DFT results

With harmonic transition-state theory on RPBE//rev-vdW-DF2, we obtain for the reaction CH3OH* → CH3O* + H* on Ir(211) precovered with 1.6 (MeCp) per nm² (1.82 nm² cell) a log10 of the forward rate coefficient in s⁻¹ at 200 °C of 9.9, a log10 of the forward rate coefficient in s⁻¹ at 300 °C of 10.4, a log10 of the forward rate coefficient in s⁻¹ at 400 °C of 10.8 and a log10 of the reverse reaction rate per site in s⁻¹ at unit coverages and 300 °C of 3.9.